Calculated properties

DFT-PBEsol predicts that HfO8Si2Sn (space group Imm2) (at the lattice parameters of SnGeSi2O8) has an orientationally averaged effective hole mass (harmonic average) of 1.486 m0.
SCAN predicts that ThPtSn (space group F-43m) (remark: doubtful) has an orientationally averaged effective hole mass (harmonic average) of 0.708 m0.
WC predicts that BaC2Cl2N2PbS2 (space group Pm) (uniaxially strained by -2.4% along [010], zero transverse strain) (remark: doubtful) has an orientationally averaged effective hole mass (harmonic average) of 0.861 m0.
r²SCAN+rVV10 predicts that AlGaInP3 (space group P3m1) has an orientationally averaged effective hole mass (harmonic average) of 0.274 m0.